Simulation summary

We ran PBEsol+D3(BJ) on orthorhombic CuSe (remark: doubtful: it includes the strain energy of another functional's geometry) and found that its formation energy is 0.0 eV/atom. In the lab, it shows a formation enthalpy of -36.8 kJ/mol (β, 298 K). We ran MACE-MPA-0 (machine-learned potential) on Al2SeS [Pmn21, No. 31] (remark: doubtful: it relaxed to a cell whose proportions differ from the given one's by over 8%) and found that its volume is 25 Å³/atom. When HfSSe [P2/m, No. 10] (uniaxial strain ε = +0.5% along [001]) is calculated with rev-vdW-DF2, the energy relative to the unstrained cell is 0.238 meV/atom and the uniaxial stress, positive in tension is 0.627 GPa. We ran Tersoff (force field) on SiGe [Cm, No. 8] and found that its shear modulus (Hill average) is 55.99 GPa and its Young's modulus (Hill average) is 138.1 GPa.